Simulation summary

first transition state in the aqueous cleavage of the Si-O bond of Si(OH)2-O in the ring Si(OH)2O(SiH2O)2 (a cluster model of strained SiO2) by F⁻ with NH4⁺, 3 further explicit waters, etchant at 1 mol/L, its parts already together, associative path; at this point: Si-F forms
functional: ωB97M-V/SMD//B3LYP-D4
Wiberg bond index of the Si–O bond to the leaving group: 0.65
IAO partial charge of the central Si: 1.90 e
charge of the departing O atom in the intrinsic atomic orbital basis: -1.03 e
Wiberg bond index of the forming Si–F bond: 0.20

fifth transition state in the aqueous cleavage of the Si-O bond of SiF3-OSiH3 (a cluster model of SiO2) by H3PO4, 1 further explicit water, etchant at 1 mol/L, associative path; at this point: Si-O breaks
functional: ωB97M-V/SMD//B3LYP-D4
Wiberg bond index of the Si–O bond to the leaving group: 0.16
IAO partial charge of the central Si: 1.99 e
charge of the departing O atom in the intrinsic atomic orbital basis: -0.85 e

first transition state in the aqueous cleavage of the Si-O bond of Si(CH3)(OH)2-OSi(OH)3 (a cluster model of a low-k organosilicate) by HF2⁻ with NH4⁺, 3 further explicit waters, etchant at 1 mol/L, its parts already together, associative path; at this point: Si-F forms and 2 H transfers
functional: ωB97M-V/SMD//B3LYP-D4
Wiberg bond index of the Si–O bond to the leaving group: 0.70
IAO partial charge of the central Si: 1.81 e
charge of the departing O atom in the intrinsic atomic orbital basis: -1.01 e
Wiberg bond index of the forming Si–F bond: 0.23

the first intermediate in the aqueous cleavage of the Si-O bond of Si(OH)F2-OSi(OH)3 (a cluster model of SiO2) by H2F3⁻, 3 further explicit waters, etchant at 1 mol/L, associative path; at this point: adduct
functional: ωB97M-V/SMD//B3LYP-D4
Wiberg bond index of the Si–O bond to the leaving group: 0.68
IAO partial charge of the central Si: 2.01 e
charge of the departing O atom in the intrinsic atomic orbital basis: -1.03 e

the second transition state in the aqueous cleavage of the Si-O bond of Si(OH)F2-OH by HF with HCl, 3 further explicit waters, etchant at 1 mol/L, its parts already together, associative path; at this point: H transfer
functional: ωB97M-V/SMD//B3LYP-D4
Wiberg bond index of the Si–O bond to the leaving group: 0.55
IAO partial charge of the central Si: 2.04 e
charge of the departing O atom in the intrinsic atomic orbital basis: -0.74 e

the fourth intermediate in the aqueous cleavage of the Si-O bond of SiF3-OSiH3 (a cluster model of SiO2) by OH⁻, 4 further explicit waters, etchant at 1 mol/L, associative path; at this point: adduct
functional: ωB97M-V/SMD//B3LYP-D4
Wiberg bond index of the Si–O bond to the leaving group: 0.32
IAO partial charge of the central Si: 1.94 e
charge of the departing O atom in the intrinsic atomic orbital basis: -0.84 e

intermediate in the aqueous cleavage of the Si-O bond of SiH(CH3)2-OSiH3 (a cluster model of a silylated oxide or low-k film) by HF, 3 further explicit waters, etchant at 1 mol/L, associative path; at this point: adduct
functional: ωB97M-V/SMD//B3LYP-D4
Wiberg bond index of the Si–O bond to the leaving group: 0.47
IAO partial charge of the central Si: 1.38 e
charge of the departing O atom in the intrinsic atomic orbital basis: -1.01 e
Wiberg index of the Si–F bond just formed: 0.34

the second intermediate in the aqueous cleavage of the Si-O bond of Si(OH)2F-OH by water, 3 further explicit waters, in pure water, associative path; at this point: adduct
functional: ωB97M-V/SMD//B3LYP-D4
Wiberg bond index of the Si–O bond to the leaving group: 0.51
IAO partial charge of the central Si: 1.92 e
charge of the departing O atom in the intrinsic atomic orbital basis: -0.84 e

third intermediate in the aqueous cleavage of the Si-O bond of Si(NH2)2(OH)-OSiH3 (a cluster model of silicon oxynitride) by HF2⁻ with NH4⁺, 3 further explicit waters, etchant at 1 mol/L, its parts already together, associative path; at this point: adduct
functional: ωB97M-V/SMD//B3LYP-D4
Wiberg bond index of the Si–O bond to the leaving group: 0.55
IAO partial charge of the central Si: 1.87 e
charge of the departing O atom in the intrinsic atomic orbital basis: -1.02 e

first transition state in the wet etching of SiGe by F⁻(aq), modeled as Si-O bond breaking in the SiH(GeH$_{3}$)$_{2}$-OH cluster, 3 further explicit waters, etchant at 1 mol/L, associative path; at this point: Si-F forms
functional: ωB97M-V/SMD//B3LYP-D4
Wiberg bond index of the Si–O bond to the leaving group: 0.73
IAO partial charge of the central Si: 0.89 e
charge of the departing O atom in the intrinsic atomic orbital basis: -0.91 e
Wiberg bond index of the forming Si–F bond: 0.20

IM3 in the aqueous-phase reaction of HF$_{2}$⁻ with the Si-O bond of Si(OSiH$_{3}$)F$_{2}$-OSiH$_{3}$ (SiO$_{2}$ cluster model), 2 further explicit waters, etchant at 1 mol/L, associative path; at this point: adduct
functional: ωB97M-V/SMD//B3LYP-D4
Wiberg bond index of the Si–O bond to the leaving group: 0.36
IAO partial charge of the central Si: 1.97 e
charge of the departing O atom in the intrinsic atomic orbital basis: -0.84 e

first intermediate (IM1) of the aqueous Si(OH)$_{2}$F-OSiH$_{3}$ + HF reaction (Si–O cleavage, SiO$_{2}$ cluster model), 4 further explicit waters, etchant at 1 mol/L, associative path; at this point: adduct
functional: ωB97M-V/SMD//B3LYP-D4
Wiberg bond index of the Si–O bond to the leaving group: 0.68
IAO partial charge of the central Si: 1.95 e
charge of the departing O atom in the intrinsic atomic orbital basis: -1.03 e